Computed values

scandium bismuth iron oxide (ScBi2FeO6) [R3], under biaxial strain of +0.75% in the (0001) plane; DFT-PBEsol (remark: not the ground state); strain perpendicular to the (0001) plane: -0.616 %
LiSbSe2 [Cm]; DFT-PBEsol; average volume per atom: 23.1 Å³ per atom
silver scandium oxide (AgScO2) [P3m1]; DFT-PBEsol; average volume per atom: 14.9 Å³ per atom
Al3As2Sb [P3m1], +4.5% shear strain between [11-20] and [1-100]; DFT-PBEsol; effective mass of electrons: 0.34 m_e
Hf2ZrGeO8 [P2]; DFT-PBEsol (remark: doubtful); hole conductivity effective mass (directional harmonic mean): 4.405 m_e
vacancy-ordered double perovskite Cs2SnI6; r2SCAN0; theoretical E_gap: 1.59 eV
Hf3CN2 [P-3m1]; DFT-PBEsol; near-Fermi-level density of states (DOS, window half-width ≈ 0.2 eV): 0.264 states/eV per atom
bismuth scandium oxide (BiScO3) [P4mm]; DFT-PBE (remark: doubtful: it includes the strain energy of another functional's geometry); enthalpy of formation: -2.26 eV per atom